Computed values

r2SCAN+rVV10 run on β-Si3N4(0001) with mixed NH2 (6.0 per nm²) and NH (6.0 per nm²) termination, reaction N-H* + N-Si(SiCl3)Cl2* → (N)2Si(SiCl3)Cl* + HCl (later ligand exchange; following N-H* + Si2Cl6 → N-Si(SiCl3)Cl2* + HCl; the grafted Si is bonded to one NH of the surface; SiCl3 = trichlorosilyl), 1.50 nm² surface cell (remark: may be largely strain; other bonds change too) finished: difference in zero-point energy between the separated products and the reactant state (products minus reactant) = -0.14 eV
ωB97X-D3(BJ) run on gaseous Mg(OH)(OiPr)⁻, doublet, anion of: hydroxo(isopropoxo)magnesium finished: central atom–ligand distance d(Mg–O) = 1.884 Å, angle between two Mg–O bonds = 119 deg